## CF2 adsorbed on the clean InP(110) surface, coverage 0.68 per nm², intact
r2SCAN+rVV10 results
remark: this method missed its lab check; a bond of the surface opens
adsorption energy (negative if bound): -1.30 eV

## SiH2(NEt2)2 adsorbed on bare Ge(100), with buckled dimers (p(2×2)), coverage 0.39 per nm², intact
HSE06-D3//r2SCAN+rVV10 results
remark: the same calculation in r2SCAN+rVV10 missed its lab check
adsorption energy (negative if bound): -1.69 eV

## Si-terminated HfSi(210) slab with HN(CH3)2 adsorbed (bulk axes b < c < a)
RPBE//rev-vdW-DF2 results
remark: the same calculation in rev-vdW-DF2 missed its lab check
adsorption energy (negative if bound): -0.79 eV
formation energy (against CH4(g), NH3(g) and H2(g)): 1.41 eV

## BHBr2 adsorbed on Mo(321)
r2SCAN+rVV10//rev-vdW-DF2 results
remark: the same calculation in rev-vdW-DF2 missed its lab check
adsorption energy (negative if bound): -3.17 eV
formation energy (against HBr(g), BH3(g) and H2(g)): -4.73 eV

## NH2 adsorbed on TiN(111), with a full layer of NH in the places of the next N, coverage 1.08 per nm², intact
RPBE results
remark: not checked against measurements; an idealized termination; at best metastable, as a reacted form is lower in r2SCAN+rVV10; a bond of the surface opens
adsorption energy (negative if bound): -1.64 eV

## HCN adsorbed on Co/Si-terminated CoSi2(110)
r2SCAN+rVV10//rev-vdW-DF2 results
remark: the same calculation in rev-vdW-DF2 missed its lab check
adsorption energy (negative if bound): -1.75 eV
formation energy (against CH4(g), NH3(g) and H2(g)): 1.84 eV

## SiHCl3/OH:4H-SiC(0001), with each top-layer Si bonded to a single OH, coverage 1.02 per nm², intact
r2SCAN+rVV10 results
remark: not checked against measurements; an idealized termination
adsorption energy (negative if bound): -0.37 eV

## BH2OC(CF3)(CHC(CF3)(O))* on Cu(111)
rev-vdW-DF2 results
remark: this method missed its lab check; some starts fell apart, so it may be short-lived
adsorption energy (negative if bound): -0.20 eV
formation energy (against BH3(g), H2O(g), CH4(g), HF(g) and H2(g)): 7.98 eV

## H2Se adsorbed on fluorinated monoclinic HfO2(-111), with 18.3 F per nm², coverage 0.76 per nm², intact
r2SCAN+rVV10 results
remark: not checked against measurements; the surface is metastable, as it has a lower form; a bond of the surface opens
adsorption energy (negative if bound): -0.63 eV

## HNMe2 adsorbed on Si(100)-(2×1), with one F on each dimer atom, coverage 0.85 per nm², intact
rev-vdW-DF2//r2SCAN+rVV10 results
remark: not checked against measurements
adsorption energy (negative if bound): -0.70 eV

## (3-aminopropyl)triethoxysilane adsorbed on amorphous SiO2 with 4.1 F per nm², coverage 0.69 per nm², intact
ωB97M-V//r2SCAN+rVV10 results
remark: not checked against measurements; one small patch, and a learned potential made the glass; the surface is metastable, as it has a lower form
adsorption energy (negative if bound): -1.35 eV

## AlMeCl2 adsorbed on bare α-Al2O3(0001), coverage 0.73 per nm², intact
HSE06-D3//r2SCAN+rVV10 results
remark: not checked against measurements; counts from the monomer, though the vapour can be largely dimers
adsorption energy (negative if bound): -5.17 eV